Relaxed structures from a DFT study of a Ga vacancy near the interface of pseudomorphic Al0.5Ga0.5N on GaN(0001)

They can include metastable forms and reference structures, such as a clean host or a free molecule. Learned potentials proposed many of the starting structures, and made any amorphous part.

A periodic cell (Al40Ga119N160, charge +3), relaxed in r2SCAN:
319
Lattice="12.7344 0 0 0 11.0283 0 0 0 25.6158" pbc="T T T"
N 0.009 1.827 0.737
N 3.191 1.822 0.68
N 6.373 1.825 0.695
N 9.551 1.823 0.68
N 1.599 4.58 0.686
N 4.791 4.576 0.708
N 7.954 4.575 0.665
N 11.149 4.584 0.737
N 0.004 7.338 0.687
N 3.194 7.338 0.729
N 6.37 7.337 0.687
N 9.555 7.338 0.738
N 1.601 10.097 0.73
N 4.778 10.098 0.682
N 7.965 10.101 0.725
N 11.146 10.095 0.692
Ga 1.602 0.907 1.37
Ga 4.777 0.904 1.353
Ga 7.968 0.911 1.363
Ga 11.141 0.903 1.357
Ga 0.012 3.668 1.373
Ga 3.187 3.662 1.352
Ga 6.378 3.662 1.362
Ga 9.547 3.66 1.351
Ga 1.591 6.418 1.357
Ga 4.787 6.418 1.364
Ga 7.956 6.412 1.354
Ga 11.155 6.426 1.373
Ga 0 9.174 1.358
Ga 3.192 9.179 1.368
Ga 6.368 9.174 1.357
Ga 9.561 9.181 1.37
N 1.596 0.912 3.312
N 4.777 0.911 3.298
N 7.958 0.913 3.305
N 11.139 0.911 3.304
N 0.002 3.67 3.314
N 3.185 3.666 3.299
N 6.369 3.665 3.304
N 9.546 3.667 3.3
N 1.591 6.423 3.305
N 4.778 6.421 3.307
N 7.956 6.419 3.302
N 11.144 6.426 3.315
N -0.001 9.181 3.305
N 3.187 9.182 3.31
N 6.366 9.18 3.303
N 9.55 9.183 3.312
Ga 3.186 1.831 3.95
Ga 6.366 1.829 3.95
Ga 9.549 1.831 3.95
Ga 12.733 1.829 3.946
Ga 1.594 4.587 3.95
Ga 4.776 4.584 3.948
Ga 11.14 4.586 3.947
Ga 3.185 7.342 3.946
Ga 6.368 7.342 3.949
Ga 9.547 7.343 3.947
Ga 1.591 10.1 3.946
Ga 4.777 10.102 3.948
Ga 7.957 10.102 3.947
Ga 11.143 10.102 3.949
Ga 7.959 4.585 3.951
Ga 0.001 7.345 3.95
N 3.181 1.835 5.902
N 6.362 1.836 5.902
N 9.543 1.835 5.903
N 12.728 1.833 5.897
N 1.589 4.59 5.901
N 4.773 4.589 5.902
N 7.952 4.59 5.904
N 11.134 4.59 5.901
N 3.181 7.346 5.899
N 6.363 7.346 5.903
N 9.543 7.347 5.901
N 12.729 7.348 5.901
N 1.587 10.104 5.897
N 4.772 10.107 5.9
N 7.953 10.108 5.899
N 11.137 10.105 5.899
Ga 1.585 0.915 6.529
Ga 4.772 0.916 6.537
Ga 7.952 0.916 6.538
Ga 11.136 0.915 6.531
Ga 3.18 3.673 6.536
Ga 6.362 3.672 6.541
Ga 9.543 3.673 6.538
Ga 12.728 3.671 6.53
Ga 1.586 6.43 6.53
Ga 4.77 6.427 6.536
Ga 7.954 6.428 6.539
Ga 11.136 6.429 6.532
Ga 3.178 9.186 6.529
Ga 6.362 9.187 6.53
Ga 9.545 9.187 6.532
Ga 12.728 9.187 6.532
N 1.579 0.919 8.488
N 4.769 0.921 8.498
N 7.945 0.922 8.502
N 11.13 0.919 8.489
N 3.177 3.679 8.497
N 6.357 3.676 8.507
N 9.536 3.679 8.5
N 12.722 3.676 8.49
N 1.58 6.435 8.486
N 4.766 6.43 8.501
N 7.95 6.429 8.502
N 11.131 6.434 8.492
N 3.173 9.191 8.488
N 6.358 9.19 8.487
N 9.54 9.191 8.492
N 12.722 9.192 8.489
Ga 3.17 1.837 9.11
Ga 6.356 1.841 9.132
Ga 9.543 1.838 9.116
Ga 12.72 1.837 9.116
Ga 1.579 4.599 9.109
Ga 4.767 4.594 9.131
Ga 7.947 4.595 9.133
Ga 11.132 4.598 9.116
Ga 3.169 7.354 9.112
Ga 6.359 7.357 9.115
Ga 9.542 7.355 9.118
Ga 12.724 7.356 9.113
Ga 1.579 10.109 9.114
Ga 4.766 10.107 9.112
Ga 7.948 10.107 9.117
Ga 11.132 10.111 9.118
N 3.164 1.84 11.07
N 6.349 1.849 11.119
N 9.54 1.843 11.079
N 12.712 1.841 11.081
N 1.574 4.603 11.07
N 4.766 4.596 11.119
N 7.94 4.597 11.121
N 11.124 4.602 11.083
N 3.163 7.356 11.076
N 6.357 7.365 11.08
N 9.536 7.362 11.086
N 12.721 7.36 11.076
N 1.572 10.111 11.077
N 4.764 10.109 11.074
N 7.942 10.112 11.083
N 11.127 10.117 11.082
Ga 1.57 0.92 11.693
Ga 4.743 0.912 11.694
Ga 7.957 0.917 11.693
Ga 11.126 0.922 11.715
Ga 3.15 3.672 11.69
Ga 6.353 3.681 11.732
Ga 9.548 3.672 11.707
Ga 12.719 3.681 11.691
Ga 1.572 6.439 11.703
Ga 11.131 6.443 11.697
Ga 4.76 6.458 11.685
Ga 7.946 6.454 11.704
Ga 3.165 9.197 11.693
Ga 6.353 9.202 11.714
Ga 9.537 9.202 11.705
Ga 12.716 9.195 11.708
N 1.597 0.943 13.653
N 4.704 0.891 13.666
N 7.984 0.937 13.66
N 11.085 0.913 13.697
N 0.01 3.7 13.655
N 3.111 3.66 13.667
N 9.52 3.659 13.69
N 1.541 6.424 13.68
N 7.919 6.446 13.685
N 4.787 6.488 13.652
N 11.156 6.465 13.664
N 3.189 9.218 13.654
N 6.327 9.191 13.697
N 9.56 9.229 13.677
N 12.682 9.183 13.684
N 6.377 3.702 13.84
Ga 6.335 1.74 14.219
Al 3.152 1.836 14.249
Al 1.557 4.607 14.244
Al 8.014 4.647 14.212
Ga 4.668 4.655 14.195
Al 9.531 1.841 14.274
Ga 12.715 1.845 14.26
Ga 11.142 4.611 14.259
Ga 3.15 7.376 14.261
Al 6.354 7.376 14.253
Ga 9.549 7.381 14.268
Al 12.719 7.367 14.251
Ga 1.57 10.12 14.263
Al 4.746 10.105 14.26
Ga 7.946 10.124 14.295
Al 11.129 10.122 14.26
N 3.12 1.83 16.141
Al 6.334 3.683 16.098
N 1.536 4.586 16.147
N 9.468 1.83 16.203
N 0.001 1.864 16.229
N 6.347 1.851 16.217
N 4.759 4.635 16.213
N 7.937 4.606 16.153
N 11.156 4.631 16.232
N 6.322 7.348 16.163
N 12.687 7.346 16.155
N 3.196 7.373 16.23
N 9.562 7.402 16.245
N 1.603 10.134 16.231
N 4.723 10.092 16.151
N 11.09 10.104 16.164
N 7.959 10.191 16.3
Al 1.572 0.927 16.785
Ga 11.118 0.921 16.785
Al 7.884 0.994 16.837
Ga 3.14 3.662 16.754
Ga 9.547 3.687 16.773
Al 12.721 3.683 16.77
Ga 1.565 6.436 16.779
Al 4.763 6.452 16.761
Ga 7.939 6.461 16.771
Al 11.135 6.459 16.779
Al 3.169 9.202 16.784
Ga 6.329 9.211 16.798
Al 9.532 9.232 16.798
Ga 12.713 9.198 16.791
Ga 4.72 0.916 16.863
N 4.609 0.823 18.733
N 1.579 0.944 18.685
N 3.108 3.643 18.732
N 0.021 3.688 18.674
N 4.814 6.442 18.673
N 7.928 6.432 18.747
N 11.167 6.476 18.686
N 3.193 9.178 18.686
N 9.553 9.267 18.703
N 11.086 0.903 18.754
N 9.562 3.672 18.752
N 1.542 6.4 18.753
N 6.321 9.168 18.771
N 12.685 9.178 18.759
N 7.872 1.085 18.891
Ga -0.001 1.838 19.324
Al 3.182 1.788 19.291
Al 1.537 4.587 19.319
Ga 11.215 4.635 19.331
Ga 3.139 7.377 19.322
Al 6.357 7.354 19.336
Ga 9.588 7.423 19.33
Al 12.73 7.366 19.326
Ga 1.59 10.12 19.314
Al 4.739 10.126 19.293
Al 11.139 10.119 19.337
Al 9.636 1.888 19.377
Ga 4.463 4.743 19.395
Al 8.285 4.775 19.429
Ga 7.916 10.088 19.386
N 7.007 2.009 19.556
N 6.866 1.933 20.827
N 3.129 1.812 21.205
N 9.607 1.82 21.241
N 1.571 4.556 21.21
N 4.827 4.58 21.242
N 7.976 4.604 21.211
N 6.34 7.318 21.22
N 12.711 7.321 21.217
N 4.74 10.036 21.209
N 11.12 10.08 21.227
N 0.042 1.856 21.285
N 11.197 4.614 21.287
N 3.223 7.327 21.279
N 9.601 7.361 21.285
N 1.634 10.113 21.286
N 8.011 10.073 21.315
Al 6.424 3.726 21.779
Ga 4.487 0.726 21.918
Al 8.134 0.829 21.859
Al 1.56 0.899 21.867
Ga 11.196 0.889 21.897
Ga 3.154 3.64 21.889
Al 0.02 3.668 21.88
Ga 9.607 3.659 21.91
Ga 1.579 6.406 21.875
Al 4.795 6.441 21.881
Al 11.169 6.432 21.879
Ga 7.968 6.47 21.9
Al 3.164 9.133 21.867
Ga 0.002 9.168 21.874
Ga 6.362 9.163 21.893
Al 9.594 9.164 21.89
N 8.006 0.928 23.716
N 6.421 3.652 23.657
N 1.639 0.925 23.752
N 4.752 0.881 23.786
N 11.124 0.883 23.834
N 3.161 3.642 23.815
N 9.533 3.645 23.829
N 0.047 3.684 23.762
N 1.566 6.397 23.82
N 4.825 6.426 23.752
N 7.933 6.397 23.826
N 11.187 6.442 23.762
N 6.341 9.149 23.828
N 3.229 9.189 23.75
N 9.599 9.195 23.769
N 12.711 9.156 23.822
Ga 0.017 1.831 24.42
Al 3.172 1.831 24.422
Ga 6.394 1.823 24.378
Al 9.566 1.823 24.415
Al 1.593 4.585 24.419
Ga 4.798 4.571 24.389
Al 7.966 4.572 24.396
Ga 11.168 4.594 24.421
Al 0.006 7.339 24.417
Ga 3.194 7.331 24.41
Al 6.372 7.329 24.424
Ga 9.573 7.34 24.423
Ga 1.603 10.094 24.409
Al 4.781 10.065 24.423
Ga 7.976 10.089 24.409
Al 11.154 10.09 24.425

A periodic cell (Al40Ga119N160, charge +3), relaxed in r2SCAN:
319
Lattice="12.7344 0 0 0 11.0283 0 0 0 25.6158" pbc="T T T"
N 3.171 1.823 0.685
N 6.356 1.825 0.7
N 9.531 1.822 0.677
N 12.72 1.827 0.737
N 1.577 4.581 0.692
N 4.771 4.577 0.714
N 7.934 4.573 0.661
N 11.127 4.582 0.731
N 3.174 7.338 0.739
N 6.354 7.336 0.688
N 9.536 7.337 0.729
N 12.719 7.337 0.688
N 1.58 10.096 0.739
N 4.762 10.097 0.684
N 7.948 10.1 0.727
N 11.126 10.095 0.684
Ga 1.583 0.909 1.371
Ga 4.758 0.903 1.354
Ga 7.949 0.911 1.364
Ga 11.122 0.901 1.357
Ga 3.167 3.66 1.354
Ga 6.36 3.662 1.364
Ga 9.527 3.661 1.35
Ga 12.725 3.667 1.372
Ga 1.572 6.418 1.362
Ga 4.77 6.419 1.367
Ga 7.94 6.41 1.352
Ga 11.136 6.424 1.369
Ga 3.176 9.181 1.371
Ga 6.348 9.173 1.358
Ga 9.546 9.179 1.368
Ga 12.715 9.173 1.358
N 1.587 0.913 3.313
N 4.768 0.911 3.3
N 7.949 0.913 3.306
N 11.129 0.91 3.303
N 3.176 3.667 3.302
N 6.36 3.665 3.306
N 9.537 3.666 3.298
N 12.727 3.669 3.314
N 1.582 6.424 3.308
N 4.77 6.421 3.31
N 7.948 6.418 3.3
N 11.135 6.425 3.312
N 3.179 9.182 3.314
N 6.357 9.179 3.304
N 9.542 9.181 3.31
N 12.723 9.181 3.305
Ga 6.358 1.829 3.95
Ga 9.542 1.831 3.949
Ga 12.725 1.829 3.945
Ga 4.768 4.584 3.949
Ga 11.131 4.586 3.945
Ga 3.177 7.342 3.948
Ga 6.361 7.341 3.949
Ga 9.54 7.341 3.945
Ga 1.583 10.1 3.946
Ga 7.95 10.101 3.945
Ga 11.135 10.101 3.949
Ga 3.178 1.831 3.95
Ga 1.586 4.587 3.951
Ga 7.95 4.585 3.951
Ga 12.727 7.345 3.95
Ga 4.769 10.102 3.95
N 3.183 1.835 5.904
N 6.364 1.836 5.903
N 9.546 1.835 5.902
N 12.731 1.833 5.897
N 1.591 4.59 5.903
N 4.774 4.59 5.903
N 7.953 4.59 5.903
N 11.137 4.59 5.899
N 3.183 7.347 5.901
N 6.364 7.346 5.903
N 9.544 7.346 5.899
N 12.732 7.348 5.9
N 1.589 10.105 5.898
N 4.773 10.108 5.902
N 7.955 10.107 5.898
N 11.139 10.105 5.899
Ga 1.589 0.914 6.531
Ga 4.774 0.916 6.537
Ga 7.954 0.916 6.536
Ga 11.14 0.915 6.529
Ga 3.183 3.673 6.538
Ga 6.364 3.672 6.54
Ga 9.546 3.674 6.535
Ga 12.731 3.671 6.53
Ga 1.59 6.43 6.532
Ga 4.772 6.427 6.538
Ga 7.956 6.428 6.536
Ga 11.139 6.429 6.529
Ga 3.18 9.187 6.531
Ga 6.364 9.187 6.53
Ga 9.547 9.186 6.529
Ga 12.732 9.187 6.531
N 1.594 0.919 8.49
N 4.781 0.922 8.499
N 7.956 0.921 8.5
N 11.146 0.92 8.486
N 0.002 3.676 8.489
N 3.189 3.679 8.5
N 6.368 3.677 8.507
N 9.548 3.68 8.497
N 1.594 6.435 8.489
N 4.776 6.43 8.504
N 7.96 6.43 8.498
N 11.145 6.435 8.488
N 0.004 9.192 8.488
N 3.185 9.192 8.491
N 6.368 9.19 8.487
N 9.552 9.191 8.488
Ga 0.003 1.838 9.115
Ga 3.184 1.838 9.114
Ga 6.368 1.841 9.131
Ga 9.558 1.838 9.11
Ga 1.593 4.599 9.112
Ga 4.778 4.594 9.133
Ga 7.959 4.596 9.128
Ga 11.147 4.598 9.111
Ga 0.004 7.356 9.113
Ga 3.181 7.356 9.117
Ga 6.37 7.357 9.114
Ga 9.555 7.354 9.112
Ga 1.593 10.11 9.119
Ga 4.778 10.108 9.113
Ga 7.96 10.106 9.114
Ga 11.147 10.111 9.111
N 0.008 1.841 11.081
N 3.189 1.842 11.078
N 6.371 1.849 11.119
N 9.566 1.842 11.07
N 1.6 4.605 11.076
N 4.785 4.596 11.124
N 7.96 4.599 11.114
N 11.151 4.602 11.076
N 0.01 7.36 11.075
N 3.185 7.362 11.085
N 6.375 7.366 11.079
N 9.559 7.357 11.076
N 1.598 10.114 11.087
N 4.783 10.114 11.076
N 7.962 10.107 11.078
N 11.154 10.115 11.071
Ga 1.598 0.923 11.704
Ga 4.768 0.915 11.7
Ga 7.983 0.915 11.682
Ga 11.155 0.919 11.703
Ga 0.008 3.681 11.692
Ga 3.173 3.672 11.699
Ga 6.377 3.682 11.728
Ga 9.572 3.674 11.694
Ga 1.595 6.441 11.707
Ga 11.154 6.441 11.692
Ga 4.78 6.458 11.689
Ga 7.967 6.456 11.698
Ga 0.005 9.195 11.707
Ga 3.191 9.201 11.705
Ga 6.37 9.202 11.713
Ga 9.564 9.198 11.692
N 8.024 0.929 13.641
N 1.64 0.948 13.672
N 4.743 0.899 13.682
N 11.13 0.908 13.677
N 0.044 3.7 13.655
N 3.143 3.657 13.687
N 9.551 3.664 13.668
N 1.574 6.427 13.687
N 7.944 6.45 13.676
N 4.811 6.486 13.659
N 11.189 6.461 13.656
N 3.228 9.228 13.677
N 6.34 9.191 13.695
N 9.601 9.22 13.653
N 12.717 9.183 13.684
N 6.409 3.704 13.839
Ga 6.391 1.742 14.21
Al 9.576 1.842 14.245
Al 1.586 4.61 14.249
Ga 4.703 4.654 14.203
Al 8.049 4.651 14.201
Ga 0.012 1.845 14.263
Al 3.195 1.838 14.268
Ga 11.17 4.609 14.254
Al 0.012 7.367 14.251
Ga 3.181 7.382 14.27
Al 6.381 7.377 14.253
Ga 9.58 7.377 14.258
Ga 1.598 10.121 14.27
Al 4.783 10.122 14.28
Ga 7.983 10.105 14.268
Al 11.16 10.121 14.252
N 9.54 1.835 16.138
Al 6.387 3.685 16.095
N 7.978 4.611 16.135
N 3.194 1.828 16.196
N 0.053 1.863 16.231
N 6.433 1.85 16.212
N 1.572 4.593 16.156
N 4.8 4.632 16.228
N 11.191 4.623 16.223
N 6.346 7.349 16.162
N 12.715 7.347 16.156
N 3.231 7.397 16.245
N 9.598 7.381 16.228
N 1.636 10.138 16.24
N 8.002 10.131 16.223
N 11.125 10.102 16.155
N 4.766 10.151 16.213
Al 1.61 0.925 16.787
Al 8.002 0.928 16.837
Ga 11.15 0.923 16.792
Ga 4.837 0.982 16.831
Al 0.016 3.682 16.771
Ga 3.172 3.685 16.768
Ga 9.577 3.666 16.759
Al 11.163 6.445 16.777
Ga 1.593 6.451 16.783
Al 4.793 6.458 16.769
Ga 7.971 6.458 16.763
Ga 0.002 9.199 16.791
Al 3.203 9.227 16.798
Ga 6.385 9.21 16.8
Al 9.57 9.209 16.785
N 1.649 0.941 18.687
N 8.106 0.884 18.657
N 9.559 3.649 18.732
N 0.045 3.689 18.674
N 7.934 6.419 18.739
N 11.191 6.446 18.683
N 4.819 6.464 18.68
N 9.606 9.197 18.683
N 3.248 9.265 18.702
N 11.148 0.907 18.758
N 3.112 3.67 18.75
N 1.57 6.434 18.757
N 6.345 9.172 18.772
N 12.716 9.178 18.76
N 4.856 1.027 18.971
Ga 0.006 1.838 19.325
Al 9.536 1.8 19.295
Al 1.53 4.621 19.329
Ga 11.205 4.6 19.32
Ga 3.16 7.42 19.333
Al 6.379 7.359 19.337
Ga 9.606 7.395 19.318
Al 12.731 7.365 19.327
Ga 1.592 10.122 19.342
Al 11.146 10.114 19.317
Ga 7.985 10.156 19.29
Al 3.092 1.883 19.38
Ga 4.467 4.776 19.421
Al 8.293 4.758 19.409
Al 4.814 10.077 19.393
N 5.75 1.963 19.574
N 5.927 1.928 20.85
N 3.061 1.819 21.242
N 9.517 1.811 21.204
N 7.899 4.541 21.175
N 1.53 4.572 21.215
N 6.32 7.316 21.22
N 12.683 7.319 21.217
N 11.093 10.073 21.216
N 0.011 1.854 21.287
N 4.753 4.639 21.276
N 11.154 4.596 21.281
N 9.569 7.33 21.278
N 3.193 7.36 21.286
N 4.717 10.029 21.254
N 1.606 10.118 21.3
N 7.986 10.072 21.277
Al 6.319 3.729 21.782
Ga 4.595 0.813 21.883
Al 8.197 0.75 21.904
Al 1.534 0.9 21.895
Ga 11.158 0.889 21.87
Ga 9.554 3.636 21.887
Ga 3.105 3.658 21.912
Al 12.718 3.667 21.88
Ga 1.557 6.422 21.881
Ga 7.932 6.439 21.887
Al 11.143 6.416 21.873
Al 4.758 6.472 21.896
Al 9.568 9.142 21.865
Al 3.146 9.162 21.894
Ga 6.354 9.161 21.894
Ga 12.709 9.167 21.876
N 7.97 0.925 23.718
N 6.38 3.651 23.657
N 1.603 0.923 23.772
N 4.72 0.882 23.796
N 11.087 0.883 23.816
N 3.128 3.644 23.832
N 9.498 3.641 23.813
N 0.018 3.684 23.762
N 1.542 6.399 23.824
N 4.796 6.437 23.764
N 7.905 6.386 23.814
N 11.164 6.438 23.757
N 6.319 9.148 23.829
N 3.199 9.192 23.771
N 9.57 9.19 23.751
N 12.683 9.155 23.823
Al 3.15 1.821 24.422
Ga 6.346 1.822 24.384
Al 9.541 1.828 24.416
Ga 12.719 1.831 24.419
Al 1.563 4.586 24.426
Ga 4.764 4.579 24.396
Al 7.933 4.564 24.391
Ga 11.136 4.59 24.413
Ga 3.167 7.338 24.423
Al 6.348 7.328 24.425
Ga 9.547 7.332 24.411
Al 12.715 7.338 24.417
Ga 1.574 10.094 24.42
Al 4.754 10.079 24.419
Ga 7.949 10.072 24.417
Al 11.125 10.089 24.414

A periodic cell (Al40Ga119N160, charge +2, net moment 1 μB), relaxed in r2SCAN:
319
Lattice="12.7344 0 0 0 11.0283 0 0 0 25.6158" pbc="T T T"
N 0.002 1.858 0.731
N 3.19 1.85 0.657
N 6.37 1.86 0.705
N 9.542 1.854 0.672
N 1.59 4.612 0.686
N 4.779 4.615 0.723
N 7.955 4.616 0.685
N 11.144 4.616 0.738
N 3.185 7.375 0.728
N 6.365 7.377 0.687
N 9.552 7.377 0.736
N 12.731 7.37 0.686
N 1.593 10.129 0.724
N 4.774 10.139 0.654
N 7.96 10.139 0.713
N 11.139 10.127 0.686
Ga 4.772 0.937 1.339
Ga 11.135 0.935 1.346
Ga 3.18 3.686 1.337
Ga 9.543 3.69 1.347
Ga 1.587 6.449 1.347
Ga 3.192 9.217 1.348
Ga 6.358 9.215 1.337
Ga 12.729 9.206 1.349
Ga 1.603 0.94 1.35
Ga 7.961 0.944 1.358
Ga 0.007 3.697 1.364
Ga 6.371 3.697 1.356
Ga 4.779 6.456 1.357
Ga 7.951 6.452 1.352
Ga 11.148 6.457 1.366
Ga 9.552 9.217 1.36
N 1.594 0.933 3.301
N 4.774 0.93 3.293
N 7.957 0.933 3.305
N 11.136 0.93 3.299
N -0.001 3.688 3.311
N 3.181 3.684 3.293
N 6.367 3.686 3.304
N 9.546 3.685 3.3
N 1.588 6.444 3.3
N 4.776 6.445 3.306
N 7.955 6.444 3.304
N 11.141 6.446 3.313
N 3.187 9.205 3.3
N 6.363 9.205 3.293
N 9.547 9.206 3.309
N 12.73 9.202 3.301
Ga 3.184 1.849 3.939
Ga 6.364 1.848 3.941
Ga 9.548 1.849 3.945
Ga 12.732 1.847 3.937
Ga 1.593 4.606 3.938
Ga 4.772 4.604 3.936
Ga 7.957 4.605 3.944
Ga 11.138 4.605 3.941
Ga 0 7.364 3.943
Ga 3.181 7.364 3.934
Ga 6.365 7.367 3.94
Ga 9.547 7.365 3.942
Ga 1.591 10.12 3.933
Ga 4.775 10.123 3.941
Ga 7.954 10.122 3.941
Ga 11.14 10.122 3.944
N 3.182 1.84 5.895
N 6.364 1.84 5.898
N 9.545 1.84 5.901
N 12.729 1.84 5.895
N 1.589 4.598 5.894
N 4.773 4.597 5.893
N 7.955 4.597 5.901
N 11.136 4.597 5.898
N 3.18 7.355 5.891
N 6.364 7.358 5.896
N 9.546 7.357 5.899
N 12.731 7.355 5.897
N 1.589 10.112 5.89
N 4.774 10.114 5.898
N 7.954 10.114 5.899
N 11.137 10.114 5.901
Ga 1.588 0.92 6.524
Ga 4.773 0.922 6.531
Ga 7.954 0.921 6.535
Ga 11.137 0.923 6.532
Ga 3.18 3.679 6.525
Ga 6.362 3.677 6.531
Ga 9.547 3.677 6.534
Ga 12.731 3.679 6.525
Ga 1.589 6.435 6.525
Ga 4.771 6.435 6.524
Ga 7.954 6.436 6.527
Ga 11.138 6.435 6.527
Ga 3.179 9.191 6.524
Ga 6.364 9.193 6.533
Ga 9.544 9.194 6.533
Ga 12.732 9.193 6.525
N 1.586 0.913 8.484
N 4.773 0.915 8.494
N 7.953 0.913 8.503
N 11.132 0.917 8.495
N 3.178 3.672 8.482
N 6.361 3.666 8.497
N 9.545 3.666 8.497
N 12.73 3.672 8.487
N 1.587 6.428 8.484
N 4.77 6.426 8.485
N 7.953 6.426 8.486
N 11.136 6.428 8.489
N 3.177 9.183 8.485
N 6.365 9.184 8.496
N 9.541 9.186 8.499
N 12.729 9.185 8.483
Ga 3.176 1.836 9.11
Ga 6.362 1.829 9.129
Ga 9.543 1.831 9.13
Ga 12.73 1.833 9.112
Ga 1.589 4.59 9.113
Ga 4.766 4.588 9.114
Ga 7.954 4.59 9.114
Ga 11.139 4.589 9.115
Ga 3.178 7.344 9.115
Ga 6.361 7.341 9.114
Ga 9.543 7.342 9.115
Ga 12.732 7.347 9.111
Ga 1.586 10.102 9.112
Ga 4.767 10.101 9.11
Ga 7.951 10.105 9.13
Ga 11.141 10.103 9.111
N 3.175 1.83 11.07
N 6.363 1.819 11.114
N 9.536 1.823 11.115
N 12.726 1.826 11.076
N 1.59 4.582 11.075
N 4.765 4.578 11.077
N 7.953 4.584 11.077
N 11.136 4.58 11.081
N 3.177 7.333 11.079
N 6.361 7.33 11.078
N 9.54 7.331 11.082
N 12.732 7.34 11.072
N 1.583 10.095 11.075
N 4.765 10.092 11.07
N 7.948 10.101 11.117
N 11.141 10.096 11.073
Ga 1.586 0.905 11.694
Ga 4.75 0.897 11.697
Ga 7.949 0.906 11.735
Ga 11.147 0.9 11.701
Ga -0.001 3.664 11.697
Ga 3.176 3.662 11.716
Ga 6.358 3.675 11.695
Ga 9.542 3.678 11.709
Ga 1.584 6.417 11.71
Ga 4.765 6.411 11.706
Ga 7.949 6.415 11.717
Ga 11.143 6.421 11.695
Ga 3.172 9.171 11.697
Ga 6.342 9.162 11.696
Ga 9.558 9.168 11.686
Ga 12.731 9.174 11.707
N 1.612 0.914 13.652
N 4.711 0.87 13.667
N 11.118 0.88 13.676
N 3.154 3.64 13.692
N 0.03 3.676 13.659
N 6.387 3.687 13.658
N 9.514 3.662 13.69
N 1.554 6.395 13.683
N 4.794 6.414 13.672
N 7.92 6.385 13.7
N 11.174 6.436 13.658
N 6.31 9.127 13.672
N 3.202 9.18 13.655
N 9.591 9.171 13.652
N 12.697 9.155 13.681
N 7.976 0.913 13.827
Ga 6.26 1.859 14.231
Al 9.609 1.86 14.216
Ga 7.947 9.989 14.203
Ga 0.009 1.823 14.266
Al 3.16 1.817 14.264
Al 1.592 4.579 14.26
Ga 4.77 4.569 14.305
Al 7.941 4.569 14.285
Ga 11.155 4.59 14.265
Al 0.002 7.338 14.255
Ga 3.176 7.327 14.275
Al 6.348 7.308 14.263
Ga 9.552 7.314 14.268
Ga 1.588 10.089 14.268
Al 4.752 10.08 14.256
Al 11.146 10.089 14.253
Al 7.936 0.886 16.125
N 3.133 1.798 16.147
N 9.53 1.821 16.149
N 4.732 10.049 16.142
N 0.014 1.838 16.232
N 6.358 1.81 16.225
N 7.897 4.524 16.21
N 1.559 4.556 16.159
N 11.171 4.602 16.232
N 3.217 7.326 16.239
N 6.324 7.292 16.164
N 9.568 7.345 16.238
N 12.699 7.321 16.155
N 1.617 10.103 16.232
N 7.973 10.072 16.215
N 11.095 10.077 16.158
N 4.839 4.543 16.298
Al 1.589 0.9 16.792
Ga 11.133 0.896 16.783
Ga 3.167 3.633 16.807
Al 0.006 3.663 16.788
Ga 9.55 3.675 16.787
Ga 1.58 6.406 16.8
Al 4.774 6.381 16.81
Ga 7.937 6.402 16.798
Al 11.15 6.429 16.782
Ga 6.323 9.149 16.768
Al 3.18 9.156 16.797
Al 9.55 9.172 16.771
Ga 12.726 9.171 16.796
Ga 4.729 0.865 16.873
Al 6.381 3.563 16.881
N 4.572 0.793 18.73
N 1.565 0.926 18.684
N 11.05 0.909 18.75
N 0.028 3.692 18.688
N 4.81 6.366 18.707
N 11.181 6.472 18.682
N 3.193 9.139 18.69
N 6.296 9.115 18.737
N 9.565 9.215 18.678
N 3.132 3.634 18.766
N 9.547 3.708 18.754
N 1.541 6.397 18.762
N 7.916 6.395 18.767
N 12.676 9.181 18.757
N 6.467 3.503 18.926
Ga 0.02 1.848 19.337
Al 3.166 1.795 19.299
Al 1.585 4.585 19.335
Ga 11.203 4.649 19.34
Ga 3.176 7.316 19.337
Al 6.323 7.281 19.34
Ga 9.571 7.318 19.337
Al 0.004 7.366 19.332
Ga 1.6 10.104 19.318
Al 4.721 10.112 19.303
Al 11.13 10.117 19.338
Al 9.758 2.03 19.437
Ga 4.74 4.521 19.393
Al 8.009 4.612 19.39
Ga 7.917 9.764 19.416
N 6.87 2.25 19.613
N 6.519 2.076 21.002
N 3.127 1.851 21.202
N 9.549 1.862 21.234
N 1.551 4.592 21.224
N 6.33 7.358 21.225
N 12.699 7.354 21.221
N 4.742 10.104 21.203
N 11.107 10.117 21.22
N 0.024 1.878 21.291
N 7.961 4.649 21.254
N 11.181 4.645 21.294
N 4.787 4.652 21.323
N 3.209 7.387 21.295
N 9.587 7.414 21.287
N 1.62 10.146 21.281
N 7.981 10.174 21.255
Ga 4.741 0.947 21.732
Al 7.984 0.982 21.801
Al 1.594 0.936 21.862
Ga 11.165 0.921 21.898
Al 0.009 3.702 21.88
Ga 3.158 3.689 21.879
Ga 9.557 3.738 21.915
Al 6.381 3.808 21.867
Ga 1.58 6.444 21.875
Al 4.763 6.472 21.884
Ga 7.959 6.491 21.896
Al 11.157 6.47 21.881
Ga 0 9.202 21.869
Al 3.176 9.212 21.859
Ga 6.317 9.205 21.884
Al 9.582 9.225 21.884
N 4.77 0.945 23.719
N 7.981 0.981 23.686
N 6.41 3.725 23.738
N 3.221 9.239 23.748
N 11.107 0.922 23.83
N 1.629 0.962 23.75
N 0.035 3.72 23.764
N 3.147 3.683 23.823
N 9.521 3.686 23.838
N 1.556 6.437 23.825
N 7.926 6.448 23.835
N 4.814 6.484 23.767
N 11.175 6.482 23.765
N 6.338 9.199 23.814
N 9.581 9.245 23.757
N 12.697 9.194 23.82
Ga 0.013 1.866 24.407
Al 3.19 1.86 24.375
Ga 6.37 1.873 24.38
Al 9.543 1.861 24.399
Al 1.588 4.618 24.412
Ga 4.776 4.625 24.397
Al 7.957 4.625 24.415
Ga 11.158 4.628 24.417
Ga 3.187 7.384 24.401
Al 6.362 7.378 24.418
Ga 9.558 7.385 24.415
Al 12.733 7.375 24.411
Ga 1.597 10.136 24.396
Al 4.773 10.148 24.373
Al 11.143 10.13 24.416
Ga 7.96 10.152 24.387
